Calculated properties

We ran ωB97M-V/SMD//B3LYP-D4 with no outer waters on [SnF₄]²⁻ dissolved in water (see-saw coordination, S = 0 state) and found that its lowest Wiberg index of any tin–fluorine bond is 0.33 and its highest Wiberg bond index (WBI) between Sn and F is 0.44.